{"compound": "amorphous InGaZnO4 with a low mass density of 5.24 g cm⁻³", "system": "O atom (of a hydroxyl; neighbours Ga at 1.94 Å (which has 5 O), In at 2.31 Å (6 O); H at 0.968 Å; 0.97 Å from the defect) at interstitial H (charge +1; as a hydroxyl; nearest metals Ga at 2.4 Å, Ga at 2.6 Å, In at 2.8 Å, In at 3.1 Å and Zn at 3.3 Å), broadened by 1 eV, energy scale aligned to the experimental peak of ZnO", "method": "LAK with a full core hole on r2SCAN geometries", "remark": "not checked against measurements; a learned potential made the glass; includes a lasting rearrangement of the glass", "X-ray absorption cross-section σ at O K-edge peak 1 of 4 [Mb]": 1.29, "O K-edge absorption cross section at the 2nd of 4 peaks [Mb]": 0.91, "absolute height of the 3rd of 4 oxygen K-edge absorption peaks [Mb]": 0.83, "absolute height of the 4th of 4 oxygen K-edge XAS peaks [Mb]": 0.39}
{"compound": "hydroxylated α-Al2O3(1-102), with 4.1 terminal OH and 4.1 bridging OH per nm², after replacing 5.8 OH per nm² by Br", "system": "surface unit cell of 1.22 nm²", "method": "rev-vdW-DF2//r2SCAN+rVV10", "remark": "a rebuilt layer, which a real surface needn't reach; the starting surface has a lower form", "vacuum level offset between the modified and unmodified surfaces (modified minus unmodified), referenced to the bulk-like region of the slab [eV]": 2.06}
{"compound": "product complex of the gas-phase reaction Hf(CH3)2Cp2 + Si(OH)3(Si(OH)3) → Hf(Si(OH)3)(CH3)Cp2 + Si(OH)3(CH3)", "system": "singlet; second reactant: a molecular model of an oxygen vacancy, which is an Si-Si bond; surface modeled: silica", "method": "ωB97X-D3(BJ)", "scissile Hf–C bond distance [Å]": 6.95, "MBO(Hf–C) for the bond broken during the reaction": 0.00, "length of the Si-Si bond cleaved in the reaction [Å]": 4.08, "Mayer bond order of the Si-Si bond cleaved in the reaction": 0.00, "r(Hf–Si) for the bond made in the reaction [Å]": 2.71, "Hf–Si Mayer BO (bond made in the reaction)": 0.92}
{"compound": "periclase (magnesia)", "system": "nitrogen substitutional on oxygen complexed with a magnesium-site vacancy (N_O–V_Mg), charge 0, spin 1/2, about Cs symmetry, nucleus: Mg with 5 O at 2.01 to 2.09 Å, 2.82 Å from the atom with the most spin", "method": "r2SCAN on HSE06 geometries", "remark": "this charge is never the stable one; the isotropic part lacks core polarization", "²⁵Mg isotropic hyperfine coupling constant [MHz]": -0.11, "anisotropic ²⁵Mg hyperfine coupling constant b (A∥ = a + 2b) [MHz]": -0.27}
{"compound": "Si-terminated tetragonal WSi2(112) with one W atom 3.1 Å below the surface replaced by Zr", "method": "rev-vdW-DF2", "remark": "this method missed its lab check on pure metals", "ΔE_sub (Zr from Zr(s), W to W(s)) [eV]": -0.06, "segregation energy E_seg with respect to the same type of site at a depth of 5.1 Å (negative if this site is favoured) [eV]": -0.34}
{"compound": "second intermediate in the aqueous cleavage of the Ge-Si bond of Ge(SiH3)2(OH)-SiH3 (a cluster model of SiGe) by water (helped by NH3)", "system": "3 further explicit waters, etchant at 1 mol/L, associative path; at this point: with the bond broken and a new group on the center", "method": "B3LYP-D4/C-PCM", "Ge-Si bond distance (bond to the leaving group) [Å]": 4.255}
{"compound": "α-cristobalite SiO2(101) surface with 4.9 single silanol groups per nm²", "system": "band of the Si-O stretch of OH bonded to Si (the higher in wavenumber of 2 such; one mode per cell) at the reacting site after the step Zn-O-H* + Hf(NMe2)4 → Zn-O-Hf(NMe2)3* + HNMe2 (earlier: ZnMe2 binds at O-H and loses Me as CH4, then H2O replaces the grafted group's Me with OH, releasing CH4), 1.6 nm² supercell", "method": "r2SCAN+rVV10", "remark": "such values missed their lab check in r2SCAN+rVV10; the product may have lower forms", "harmonic wavenumber [1/cm]": 994, "harmonic wavenumber ν̃ of the deuterated analogue (D instead of H) [1/cm]": 988}
{"compound": "4H-silicon carbide", "system": "sulfur substitutional on carbon complexed with a carbon self-interstitial (S_C–C_i), 4H polytype, charge +1, spin 1/2, on the hexagonal site of C, about C1 symmetry, nucleus: S with 4 Si at 2.14 to 2.20 Å, part of the defect, 2.68 Å from the atom with the most spin", "method": "DD-PBE0 on HSE06 geometries", "quadrupole coupling constant (QCC) eQV_zz/h for sulfur-33 [MHz]": 4.83, "local spin population from Voronoi analysis [electrons]": 0.022}
{"compound": "amorphous In-Ga-Zn oxide (In:Ga:Zn = 1:1:2)", "system": "nearest metal to an H on metal at an O vacancy holding two H (charge 0)", "method": "r2SCAN ΔSCF", "remark": "not checked against measurements; a learned potential made the glass; some sites include a lasting rearrangement of the glass", "In 3d XPS binding-energy shift from the element's average in the defect-free film (mean over 7 In-occupied sites) [eV]": 0.23, "lowest In 3d binding energy shift among 7 In sites with respect to the In average in the defect-free film [eV]": 0.12, "In 3d core-level binding energy shift relative to the In average in the defect-free film (maximum over 7 sites where the atom is In) [eV]": 0.59, "site-to-site variation (1σ) in the In 3d core-level shift across the 7 sites where the atom in question is In [eV]": 0.17, "Zn 2p XPS binding-energy shift from the element's average in the defect-free film (mean over 7 Zn-occupied sites) [eV]": 0.09, "lowest Zn 2p binding energy shift among 7 Zn sites with respect to the Zn average in the defect-free film [eV]": -0.56}
{"compound": "clean In0.5Ga0.5As(110)", "system": "recoil ejection of In from the surface, indium at a depth of 0.71 Å from the slab's highest atom, attached through 3 In–As bonds, recoiling perpendicularly outward, 0 K, 1.46 nm² cell", "method": "RPBE on r2SCAN geometries", "remark": "not checked against measurements", "E_removal (neutral In to infinite separation, unrelaxed) [eV]": 4.43}
{"compound": "missing O atom near the interface of a SiO2 film on Si(001)", "system": "0.1 Å into the Si from interface 1, total charge 0, reaction: Si-Si + HF → Si-F + H-Si", "method": "r2SCAN + transition-state theory with a kT/h prefactor", "remark": "one path at one site in one model; not checked against measurements", "log10(k_f/s⁻¹) with zero-point energy correction at 125 °C": -3.2, "log10(k_f/s⁻¹) with zero-point energy correction at 400 °C": 3.6, "base-10 logarithm of the reverse rate constant (s⁻¹) including zero-point energy at 125 °C": -11.0, "base-10 logarithm of the reverse rate constant (s⁻¹) including zero-point energy at 400 °C": -1.0}
{"compound": "a free-standing (011) film of 6 cation layers cut from polar orthorhombic (Pca21) ZrO2", "system": "polar axis c, with 1 × (F⁻ added on the positive face and O replaced by F on the negative face) per 38 Å² cell", "method": "LDA on r2SCAN+rVV10 geometries", "remark": "not checked against measurements; the bare film is only metastable", "energy change relative to the clean slab per surface charge pair added, with HF uptake and H2O release (negative if favourable) [eV]": -4.157}